{"formula": "orthorhombic MgHg₂Se₃", "sg": "Imm2", "xc": "HSE06 with spin-orbit coupling", "overall share of the valence edge's spins on one axis in HSE06 [%]": 60, "spin splitting at the conduction edge in HSE06 [meV]": 0.000, "linear coefficient of the conduction edge's spin splitting in HSE06 [eV Å]": 0.05, "share of Rashba's pattern in the conduction edge's spins in HSE06 [%]": 13, "share of the conduction edge's spins on one axis in HSE06 [%]": 84, "overall share of the conduction edge's spins on one axis in HSE06 [%]": 84}